Computed values

gas-phase reaction SnH3(OEt) → SnH2 + EtOH / transition-state theory on r2SCAN-D4//PBE0-D3(BJ) (remark: not checked against measurements) / log10 k∞ (s⁻¹) at 200 °C -6.0 / log10 k∞ (s⁻¹) at 300 °C -2.6 / log10 k∞ (s⁻¹) at 400 °C -0.2